Simulation summary

## Nb-W-Mo compound NbW3Mo4 in #47
r2SCAN results
mean atoms-in-molecules (AIM) charge on Nb: 0.73 e
mean atoms-in-molecules (AIM) charge on W: -0.13 e
mean atoms-in-molecules (AIM) charge on Mo: -0.09 e

## SnGa2Ir2RhY3 in #38
r2SCAN results
ρλ along the worst axis: 31.5 ×10⁻¹⁶ Ω m²

## YNiCuGe2 (yttrium nickel copper germanide) in #119
r2SCAN results
volume: 16.3 Å³/atom

## Sc-Rh-Al compound Sc8Rh2Al in #44
r2SCAN results
imaginary part of the dielectric constant due to interband transitions at 0.5 eV: 49
imaginary part of the dielectric constant due to interband transitions at 0.75 eV: 41
imaginary part of the dielectric constant due to interband transitions at 1 eV: 34
imaginary part of the dielectric constant due to interband transitions at 1.25 eV: 30
imaginary part of the dielectric constant due to interband transitions at 1.5 eV: 26
imaginary part of the dielectric constant due to interband transitions at 2 eV: 17

## Ti6Ta2Mo in P-3
r2SCAN results
spectral position of the reflectivity minimum: 400 nm
reflectance R(λ_dip): 53 %

## NiIrO4 (nickel iridium oxide) in #109
r2SCAN+U results
imaginary part of the dielectric constant due to interband transitions at 0.5 eV: 67
imaginary part of the dielectric constant due to interband transitions at 0.75 eV: 33
imaginary part of the dielectric constant due to interband transitions at 1 eV: 25
imaginary part of the dielectric constant due to interband transitions at 1.25 eV: 18
imaginary part of the dielectric constant due to interband transitions at 1.5 eV: 10
imaginary part of the dielectric constant due to interband transitions at 2 eV: 9.1

## Mg-Nb-Pt compound Mg2NbPt9 in #123
r2SCAN results
real part of the dielectric function at 633 nm: 4.4
imaginary part of the dielectric constant at a wavelength of 633 nm: 46

## Co-Zn-Ga compound Co2ZnGa in #123
r2SCAN results
density ρ: 8.93 g/cm3